Computed values

formula  symmetry  case  method  remark  result
KCoO<sub>2</sub>  P4/nmm, no. 129  temperature: 300  Boltzmann equation in r²SCAN+U+rVV10  without scattering by spins  average κ<sub>L</sub> at 300 K (r2SCAN+U+vdW) 9.34 W/(m·K); lowest directional κ<sub>L</sub> at 300 K (r2SCAN+U, phonon BTE) 5.85 W/(m·K); lattice thermal conductivity anisotropy κ<sub>max</sub>/κ<sub>min</sub> at 300 K (r2SCAN+U, BTE) 1.90
Pb<sub>2</sub>InPaS<sub>6</sub>  P2<sub>1</sub>/c, no. 14  -  PBEsol, of the electrons alone, at long wavelengths  -  refractive index 3.224; Δn 0.098
CuAuGaAlTe<sub>4</sub>  I-4, no. 82  temperature: 600, bands: hse06, carriers: holes, doping: 19  derived from AMSET without the carriers' screening of phonons (r²SCAN's bands fitted to HSE06's, with spin-orbit coupling), and from the phonons' Boltzmann equation (r²SCAN)  -  p-type zT_max at 600 K with κ<sub>lat</sub> extrapolated from 300 K 1.16
SiSF<sub>8</sub> (101) surface  P-4, no. 81  -  r²SCAN+rVV10  -  surface formation energy 0.1 J m⁻²